{"compound": "tetragonal Sc2Ir5SiB2", "space_group": "P4/mbm", "system": "r2SCAN-relaxed structure", "method": "r²SCAN + Boltzmann transport with a constant mean free path", "remark": "not checked against measurements", "orbital contribution to the transverse MR ratio (3-axis avg., B·λ = 100 T·nm) [%]": 1.8, "orbital contribution to the transverse MR ratio (3-axis avg., B·λ = 1000 T·nm) [%]": 41, "longitudinal orbital MR (three-axis average, field × mean free path = 100 T nm) [%]": 1.5, "longitudinal orbital MR (three-axis average, field × mean free path = 1000 T nm) [%]": 30}
{"compound": "tetragonal Mo5Si3", "space_group": "I4/mcm", "system": "r2SCAN structure", "method": "HSE06 + Boltzmann transport with a constant mean free path", "remark": "not checked against measurements", "orbital contribution to the transverse MR ratio (3-axis avg., B·λ = 100 T·nm) [%]": 2.0, "orbital contribution to the transverse MR ratio (3-axis avg., B·λ = 1000 T·nm) [%]": 49, "longitudinal orbital MR (three-axis average, field × mean free path = 100 T nm) [%]": 0.94, "longitudinal orbital MR (three-axis average, field × mean free path = 1000 T nm) [%]": 14}
{"compound": "cubic Re3As7", "space_group": "Im-3m", "system": "r2SCAN-relaxed structure", "method": "PBEsol + Boltzmann transport with a constant mean free path", "remark": "not checked against measurements", "orbital contribution to the transverse MR ratio (3-axis avg., B·λ = 100 T·nm) [%]": 4.1, "orbital contribution to the transverse MR ratio (3-axis avg., B·λ = 1000 T·nm) [%]": 93, "longitudinal orbital MR (three-axis average, field × mean free path = 100 T nm) [%]": 1.8, "longitudinal orbital MR (three-axis average, field × mean free path = 1000 T nm) [%]": 27}
{"compound": "cubic ZrTi2H4", "space_group": "Fd-3m", "system": "r2SCAN-relaxed structure", "method": "PBEsol + Boltzmann transport with a constant mean free path", "remark": "not checked against measurements; its Fermi surface is small, so slight doping could change this greatly", "orbital contribution to the transverse MR ratio (3-axis avg., B·λ = 100 T·nm) [%]": 12, "orbital contribution to the transverse MR ratio (3-axis avg., B·λ = 1000 T·nm) [%]": 270, "longitudinal orbital MR (three-axis average, field × mean free path = 100 T nm) [%]": 5.1, "longitudinal orbital MR (three-axis average, field × mean free path = 1000 T nm) [%]": 49}